Compound & System & Theory & Remark & Result \\
\hline
a-SiO2 with an OH site density of 4.1 sites/nm² & C6H6 adsorbed, lateral cell area 1.45 nm², under 10 Pa of gas & transition-state theory on rev-vdW-DF2//r2SCAN+rVV10 & not checked against measurements; one patch of a glass that a learned potential made; the slab has a lower form & log10 of the equilibrium fractional coverage by the intact molecule at 250 °C, ignoring reactions -5.8 \\
bare TiN(100) & MoCl5 adsorbed on a full inhibitor layer of trimethoxy(phenyl)silane (bound by SiPh(OMe)3 → SiC8H11O2* + CH3O*; 1.1 per nm²), 1.78 nm² cell, gas at 10 Pa & transition-state theory on optB88-vdW//r2SCAN+rVV10 & not checked against measurements; its electronic state is in doubt; with estimated vibrations & log10 of the equilibrium fractional coverage by the intact molecule at 400 °C, ignoring reactions 0.0 \\
bare W(110) & WCl5 adsorbed on a full inhibitor layer of (dimethylamino)trimethylsilane (bound by SiMe3(NMe2) → SiC5H14N* + ½ H2; 2.0 per nm²), 1.48 nm² cell, gas at 10 Pa & transition-state theory on optB88-vdW//r2SCAN+rVV10 & not checked against measurements; the inhibitors move aside, over an unknown barrier; with estimated vibrations & log10 of the equilibrium fractional coverage by the intact molecule at 400 °C, ignoring reactions 0.0 \\
a-Si3N4 surface bearing 4.3 NH2 groups and 4.3 NH groups per nm² & (2,4-dimethylpentadienyl)(ethylcyclopentadienyl)ruthenium adsorbed on a full inhibitor layer of acetic acid (bound by AcOH + NH2* → C2H3O2* + NH3; 4.3 per nm²), lateral cell area 1.16 nm², under 10 Pa of gas & transition-state theory on HSE06-D3(BJ)//r2SCAN+rVV10 & not checked against measurements; one patch of a glass that a learned potential made; the slab has a lower form; with estimated vibrations & log10 of the equilibrium fractional coverage by the intact molecule at 250 °C, ignoring reactions -6.2 \\
amorphous Al2O3 with 7.2 OH per nm² & MoCl5 adsorbed on a full inhibitor layer of hexanethiol (bound by HexSH + OH* → C6H13S* + H2O; 4.5 per nm²), less one molecule per cell,, 1.11 nm² cell, gas at 10 Pa & transition-state theory on optB88-vdW//r2SCAN+rVV10 & not checked against measurements; one patch of a glass that a learned potential made; the slab has a lower form; with estimated vibrations & log10 of the equilibrium fractional coverage by the intact molecule at 400 °C, ignoring reactions -5.7 \\
a-TiO2 with an OH site density of 4.1 sites/nm² & H2O adsorbed on a full inhibitor layer of butanethiol (bound by BuSH + OH* → C4H9S* + H2O; 2.7 per nm²), lateral cell area 1.46 nm², under 10 Pa of gas & transition-state theory on optB88-vdW//r2SCAN+rVV10 & r2SCAN+rVV10 missed its lab check on layers' densities and losses; one patch of a glass that a learned potential made & log10 of the equilibrium fractional coverage by the intact molecule at 250 °C, ignoring reactions -4.8 \\
bare Cu(111) & tetrakis(dimethylamido)hafnium adsorbed on a full inhibitor layer of butanethiol (bound by BuSH → C4H9S* + ½ H2; 6.1 per nm²), less one molecule per cell,, 1.48 nm² cell, gas at 10 Pa & transition-state theory on rev-vdW-DF2//r2SCAN+rVV10 & not checked against measurements; with estimated vibrations & log10 of the equilibrium fractional coverage by the intact molecule at 250 °C, ignoring reactions -10.4 \\
amorphous Ta2O5 with 4.7 OH per nm² & tetrakis(dimethylamido)hafnium adsorbed, 1.27 nm² cell, gas at 10 Pa & transition-state theory on r2SCAN+rVV10 & not checked against measurements; one patch of a glass that a learned potential made; the slab has a lower form & log10 of the equilibrium fractional coverage by the intact molecule at 250 °C, ignoring reactions 0.0 \\